DFT results

| Crystal | Symmetry | System | Theory | Remark | Result |
|---|---|---|---|---|---|
| NiRhNb | Amm2 | titanium dopant on a niobium site (Ti(Nb)) (next to 2 Nb, 4 Ni and 6 Rh), 12.5% Ti doping | r2SCAN+rVV10 | - | DOS near E_F (about ±0.4 eV) 0.654 states/eV per atom |
| Cu2PtFe | I-4m2 | neutral platinum antisite on the copper site (Pt(Cu)) (site 1 of 2), 32-atom simulation cell | DFT (r2SCAN) | - | DOS near E_F (about ±0.4 eV) 0.544 states/eV per atom; spin polarisation of the electronic states near the Fermi level -51.69 %; largest on-site spin moment 3.341 μB |
| Ag4LaBa3 | P4/mmm | neutral barium antisite on the lanthanum site (Ba(La)), 32-atom simulation cell | DFT (r2SCAN) | - | DOS near E_F (about ±0.4 eV) 0.814 states/eV per atom |
| Pt5MoTa2 | Cmmm | - | DFT-PBEsol | - | DOS near E_F (about ±0.4 eV) 0.580 states/eV per atom; energy of mixing ΔE_mix (reference states: Mo3Pt5 and Ta3Pt5, both in space group Cmmm) -112.6 meV atom⁻¹ |
| NiCo2Ge2 | P-6m2 | - | r2SCAN+rVV10 | not the ground state | DOS near E_F (about ±0.4 eV) 0.664 states/eV per atom; spin polarisation of the electronic states near the Fermi level -42.50 %; largest on-site spin moment 1.351 μB |
| Bi2SnY4 | I-42d | neutral yttrium interstitial (Y(i)), 28-atom simulation cell | DFT (r2SCAN) | - | DOS near E_F (about ±0.4 eV) 0.825 states/eV per atom |
| L12 Pt3Mn | Pm-3m | palladium dopant on a manganese site (Pd(Mn)), 1/8 substitution | r2SCAN+rVV10 | - | DOS near E_F (about ±0.4 eV) 0.788 states/eV per atom; spin polarisation of the electronic states near the Fermi level 6.60 %; total spin moment m_s of the cell 31.43 μB; largest on-site spin moment 4.143 μB |
| Nb4N5 | I4/m | indium dopant on a niobium site (In(Nb)), 1/16 substitution | HSE12 | - | DOS near E_F (about ±0.4 eV) 0.106 states/eV per atom |
| Ga3In3N4As2 | Cm | neutral gallium antisite on the indium site (Ga(In)) (next to 1 N), 36-atom simulation cell | DFT (r2SCAN) | - | DOS near E_F (about ±0.4 eV) 0.063 states/eV per atom |
| Ti2CrCo | Fm-3m | - | DFT-PBEsol | - | DOS near E_F (about ±0.4 eV) 1.069 states/eV per atom; spin polarisation of the electronic states near the Fermi level -26.69 %; largest on-site spin moment 0.567 μB |
| Au8Pd4Ca | C2/m | neutral interstitial oxygen atom (O(i)), 26-atom simulation cell | hybrid DFT (HSE06) | doubtful | DOS near E_F (about ±0.4 eV) 0.224 states/eV per atom |
| GaInCu2Pd2Hf2 | P-4m2 | neutral indium antisite on the gallium site (In(Ga)), 32-atom simulation cell | r2SCAN+SOC | - | DOS near E_F (about ±0.4 eV) 0.358 states/eV per atom |